Calculated properties

[r2SCAN meta-GGA] La2In2Si3Ge (space group P3m1): theoretical density = 5.699 g/cc, average distance from each atom to its closest neighbor = 2.753 Å, lattice parameter a = 4.375 Å, unit-cell parameter c = 11.68 Å, average nearest-neighbor distance around Si (CN = 3) = 2.608 Å, average nearest-neighbor distance around Ge (CN = 3) = 2.536 Å
[HSE12] ordered PdAl0.5Ga0.5 (space group P4/mmm, tetragonal): atomic volume = 14 Å³/atom
[r2SCAN meta-GGA] LaYCo (space group Immm), at 4 GPa: distance from cobalt to the furthest atom in its first coordination sphere = 2.796 Å, relative volume variation = -7.897 %
[TM] ordered CuIn0.5Ga0.5O2 (space group Pnnm, orthorhombic) (remark: doubtful): harmonic average of the effective mass of holes over crystal directions = 2.975 m_e
[mTASK] Zn2MgF6 (space group P-31m, trigonal): harmonic average of the effective mass of holes over crystal directions = 2.526 m_e
[r2SCAN meta-GGA] MoNbTiP3 (space group R3, rhombohedral): theoretical density = 5.995 g/cc, average distance from each atom to its closest neighbor = 2.488 Å, lattice parameter a = 5.686 Å, unit-cell parameter c = 9.784 Å, mean distance d_avg of the 6 nearest atoms from the Ti site = 2.497 Å
[DFT (PBEsol)] Ni2Co2Fe3Mn (space group C222, orthorhombic) (remark: doubtful): heat of formation = 0.0 eV/atom
[HSE06 hybrid DFT] spinel Ni2GeO4, at 16 GPa: atomic volume = 9 Å³/atom